Computed values

| Crystal | Symmetry | Case | Functional | Result |
|---|---|---|---|---|
| Pd3TiS4 | Pm-3n | - | GGA-PBEsol | rigidity modulus 12 GPa; Young's modulus 34 GPa |
| rhombohedral SnFe₉ | R3̄m | - | r²SCAN | highest magnetic moment on any atom 3.17 μB; magnetization 2.14 T; magnitude of the spin polarization at the Fermi level 29 %; min(E_non-FM) − EFM 56 meV per magnetic atom |
| tetragonal Pd₁₃Co₂Ti₂Hf₃ | P4/mmm | - | r²SCAN | rigidity modulus 94 GPa; Young's modulus 242 GPa |
| cubic CdMn₃N | Pm3̄m | - | LDA, by a search for non-collinear orders | net magnetisation with non-collinear spins allowed 0.00 μB per formula unit |
| monoclinic CuRh₂Mo | C2/m | - | r²SCAN | mean atomic volume 14 Å³/atom |
| hexagonal CoCrP | P6̄2m | - | r²SCAN | mean atomic volume 11 Å³/atom |
| tetragonal Au₂ZnGeS₄ | I4̄ | - | HSE | calculated energy gap 1.6 eV |
| monoclinic CoAgF₅ | C2/c | - | r2SCAN+U+rVV10 | calculated energy gap 1.0 eV |
| monoclinic NiLu₂O₄ | P2₁/c | - | r2SCAN+U | crystal density 9.52 g/cm^3 |
| trigonal CoFe₂ | P3̄m1 | - | r²SCAN | mean atomic volume 11 Å³/atom |
| Zr2IrPd5 | P4/mmm | - | r²SCAN | bulk modulus B 201 GPa |
| orthorhombic VLa₆N | Cmcm | - | r²SCAN | highest magnetic moment on any atom 0.81 μB; magnetization 0.00 T; magnitude of the spin polarization at the Fermi level 0.00 % |
| TiTaNb4Mn9Sn5 | I-4 | - | r²SCAN | highest magnetic moment on any atom 3.46 μB; magnetization 0.89 T; magnitude of the spin polarization at the Fermi level 14 %; min(E_non-FM) − EFM 74 meV per magnetic atom |
| rhombohedral Sn₂MgAs₂ | R3̄m | - | r²SCAN | net magnetic moment μ 0.0 μB per atom |
| orthorhombic Nb₂TaMnS₆ | Cmc2₁ | - | r2SCAN+rVV10 | net magnetic moment μ 0.0 μB per atom |
| orthorhombic InCd₂LiTe₄ | Pmn2₁ | (2 3 0) surface plane | r²SCAN | surface energy 0.3 J m-2 |